First-principles data

Crystal; Symmetry; Case; Functional; Remark; Result
t-HfO2; -; substitutional Ag on the Hf site; r2SCAN; -; "distance from the Ag atom to its nearest neighbour, O (charge +1) 1.94 Å; displacement of the Ag atom from the lattice site (charge +1) 0.25 Å; distance from the Ag atom to its nearest neighbour, O (charge -1) 2.01 Å; displacement of the Ag atom from the lattice site (charge -1) 0.34 Å; distance from the Ag atom to its nearest neighbour, O (charge -2) 2.13 Å; displacement of the Ag atom from the lattice site (charge -2) 0.18 Å"
O6Pb2TiZr; R3m; Ag interstitial defect; r2SCAN; this charge state isn't settled; "distance from the Ag atom to its nearest neighbour, O (charge +6) 1.99 Å; distance from the Ag atom to its nearest neighbour, O (charge +5) 1.99 Å; distance from the Ag atom to its nearest neighbour, O (charge +3) 2.00 Å; distance from the Ag atom to its nearest neighbour, O (charge +2) 2.15 Å; distance from the Ag atom to its nearest neighbour, O (charge +1) 2.26 Å; distance from the Ag atom to its nearest neighbour, O (charge -1) 2.33 Å"